First-principles data

| Formula | Space group | Method | Remark | Result | experiment |
|---|---|---|---|---|---|
| FePt2Co | Pmmm | GGA-PBEsol | - | heat of formation -0.14 eV atom⁻¹ | - |
| Ru7Rh3 | P-6m2 | GGA-PBEsol | - | heat of formation 0.00 eV atom⁻¹ | - |
| HfSiO4 | P21/c | MACE-MPA-0 (machine-learned potential) | - | heat of formation -3.13 eV atom⁻¹ | HfSiO4 (hafnon (zircon structure), I41/amd): formation enthalpy = -2050.6 kJ/mol (298 K, drop solution calorimetry) |
| InGaPBi | Pmm2 | revPBE | - | density of states within about 0.2 eV of the Fermi energy 0.096 states/eV per atom | - |
| chalcopyrite MgSiP2 | I-42d | DFT-LDA | - | hole eff. mass (directional harmonic avg.) 0.317 m_0 | - |
| Ba2HfVO6 | P4/mmm | PET-OMat-S (machine-learned potential) | without LO-TO splitting | highest-frequency Γ mode without LO–TO splitting 710 cm⁻¹ | - |
| Ti2VCN2 | C2/m | GGA-PBEsol | - | density of states within about 0.4 eV of the Fermi energy 0.433 states/eV per atom | - |
| TaP | Fm-3m | GGA-PBEsol | - | heat of formation -0.48 eV atom⁻¹ | - |